DFT results

When an Os-on-Ga substitution in GaN (charge +3, spin 1, about C3v symmetry, nucleus: Ga with 4 N at 1.93 to 2.00 Å, 5.18 Å from the atom with the most spin) is calculated with r2SCAN on HSE06 geometries (remark: the isotropic part lacks core polarization; in a test radical the isotropic part was over 25% off the all-electron value), the ⁶⁹Ga isotropic hyperfine coupling is -1.86 MHz and the ⁶⁹Ga anisotropic hyperfine parameter b (A∥ = a + 2b) is -0.06 MHz. We ran r2SCAN on HSE06 geometries on the Hf-Be pair (Hf_Ga–Be_Ga) in monoclinic Ga₂O₃ (charge +1, spin 1/2, on the Ga site with 4 O at a mean 1.84 Å and the Ga site with 6 O at a mean 2.00 Å, about C1 symmetry, nucleus: Ga with 6 O at 1.92 to 2.11 Å, 2.11 Å from the atom with the most spin) (remark: the isotropic part lacks core polarization; in a test radical the isotropic part was over 25% off the all-electron value) and found that its ⁶⁹Ga isotropic hyperfine coupling is -46.7 MHz and its ⁶⁹Ga anisotropic hyperfine parameter b (A∥ = a + 2b) is -1.12 MHz.